Calculated properties

clean (0001) facet of α-phase Al2O3, ordered monolayer of the alcohol C18H38O (R-OH → RO* + H*, R = octadecyl, H* on a surface anion), surface density 5.11 molecules per nm², 1 in each cell
functional: BEEF-vdW on rev-vdW-DF2 geometries
remark: this kind of calculation missed its lab check; such changes were mostly too negative
work function shift ΔΦ on coating (vacuum-level step, excluding band bending): 1.05 eV

bare (-111) surface of the monoclinic polymorph of HfO2, ordered monolayer of the carboxylic acid C9H18O2 (R-COOH → RCOO* + H*, R = octyl, H* on a surface anion), surface density 2.29 molecules per nm², 1 in each cell
functional: rev-vdW-DF2
remark: this kind of calculation missed its lab check; such changes were mostly too negative
work function shift ΔΦ on coating (vacuum-level step, excluding band bending): -1.33 eV

bare wurtzite ZnO(10-10), ordered monolayer of the phosphonic acid C12H27O3P (R-PO(OH)2 → RPO3H* + H*, R = dodecyl, H* on a surface anion), 2.98 molecules per nm², 1 per cell
functional: optB88-vdW on rev-vdW-DF2 geometries
remark: this kind of calculation missed its lab check; such changes were mostly too negative; protons moved, so the layer isn't quite the equation's product
work function shift ΔΦ on coating (vacuum-level step, excluding band bending): 0.20 eV

bare rutile TiO2(110), ordered monolayer of the phosphonic acid C12H27O3P (R-PO(OH)2 → RPO3H* + H*, R = dodecyl, H* on a surface anion), 5.23 molecules per nm², 2 per cell
functional: optB88-vdW on rev-vdW-DF2 geometries
remark: this kind of calculation missed its lab check; sensitive to the slab's thickness; such changes were mostly too negative; not every molecule is bonded to the surface; protons moved, so the layer isn't quite the equation's product
work function shift ΔΦ on coating (vacuum-level step, excluding band bending): -1.59 eV

bare Cu(111) surface, ordered monolayer of the carboxylic acid C12H24O2 (R-COOH → RCOO* + ½ H2, R = undecyl), surface density 3.64 molecules per nm², 1 in each cell
functional: BEEF-vdW on rev-vdW-DF2 geometries
remark: this kind of calculation missed its lab check; such changes were mostly too negative
work function shift relative to the uncoated surface: -0.71 eV

bare Mo(110) surface, ordered monolayer of the thiol C6H5F9S (R-SH → RS* + ½ H2, R = 1H,1H,2H,2H-perfluorohexyl), surface density 2.86 molecules per nm², 1 in each cell
functional: rev-vdW-DF2
remark: this kind of calculation missed its lab check; such changes were mostly too negative
work function shift relative to the uncoated surface: -0.18 eV

bare W(110) surface, ordered monolayer of the phosphonic acid C6H6F9O3P (R-PO(OH)2 → RPO3H* + ½ H2, R = 1H,1H,2H,2H-perfluorohexyl), surface density 2.83 molecules per nm², 1 in each cell
functional: BEEF-vdW on rev-vdW-DF2 geometries
remark: this kind of calculation missed its lab check; such changes were mostly too negative
work function shift relative to the uncoated surface: -1.62 eV

bare Ru(0001) surface, ordered monolayer of the carboxylic acid C11H5F17O2 (R-COOH → RCOO* + ½ H2, R = 1H,1H,2H,2H-perfluorodecyl), surface density 2.65 molecules per nm², 1 in each cell
functional: BEEF-vdW on rev-vdW-DF2 geometries
remark: this kind of calculation missed its lab check; such changes were mostly too negative
work function shift relative to the uncoated surface: -0.43 eV